K2AuAs (space group Cmcm) by DFT-PBE => enthalpy of formation -0.53 eV/atom
RbAgPSe3 (space group C2/m) by DFT-HSE06 => calculated electronic band gap 1.85 eV
double perovskite Ca2FeIrO6 by DFT-r2SCAN => volume 11.3 A^3/atom
Ba2AsCl (space group R-3m) by DFT-r2SCAN => volume 36.8 A^3/atom
Sb3O6TeCl (space group Cm) by r2SCAN+D3 => enthalpy of formation -1.29 eV/atom
Ti3PdAl2 (space group R-3m) by DFT-r2SCAN => mass per unit volume 5.14 g/cm3, formation energy ΔE_cp relative to the most competing phases 38 meV per atom, cohesive energy per atom 4.70 eV/atom, total DOS at the Fermi energy 0.60 per eV per atom
Mn4CuSn2Sb2 (space group P-6m2) by DFT-r2SCAN => mass per unit volume 7.13 g/cm3, formation energy ΔE_cp relative to the most competing phases 56 meV per atom, cohesive energy per atom 3.25 eV/atom, total DOS at the Fermi energy 0.27 per eV per atom
Cu(OH)F (space group Pna21) by DFT-r2SCAN => maximal altermagnetic spin-splitting energy 0.12 eV, average altermagnetic spin splitting 0.014 eV, altermagnetic (AM) stabilisation energy ΔE = min(E_non-AM) − min(E_AM) 1.4 meV per magnetic atom
BaRuH8 (space group I-4m2) by r2SCAN, harmonic => softest optical mode frequency at the Γ point (r2SCAN, negative for an unstable mode) 79 cm^-1, r2SCAN frequency of the highest-lying Γ phonon before the LO-TO correction 2065 cm^-1, minimum r2SCAN phonon frequency at cell-doubling zone-boundary points (negative if imaginary) -21 cm^-1, r2SCAN imaginary soft-mode frequency (most negative value, 0 if none) -21 cm^-1, highest r2SCAN phonon frequency 2070 cm^-1
Hf3CoCu2Al3 (space group P-62m) by DFT-r2SCAN => bulk modulus 148 GPa
MgZrN2 (space group I41/amd) by DFT-HSE06 => volume 11.3 A^3/atom
K2TeSe (space group P3m1) by r2SCAN+rVV10 => volume 37.5 A^3/atom
Lu3Pt5Al6 (space group Immm), temperature: 1600 by PET-MAD => average coefficient of linear thermal expansion between 300 K and 1600 K from MD simulations using a universal machine-learning potential 14.4 ppm/K, thermal expansion anisotropy (max − min over the cell axes) from 300 K to 1600 K in MD with a universal interatomic potential 16.2 ppm/K
LiScTiO4 (space group Imma) by DFT-r2SCAN => magnetic moment per atom 0.00 μ_B/atom
Sr2TaMoO6 (space group I4/m) by DFT-r2SCAN => calculated electronic band gap 0.70 eV
RbTlBr3 (space group P21/c) by DFT-HSE06 => calculated electronic band gap 2.33 eV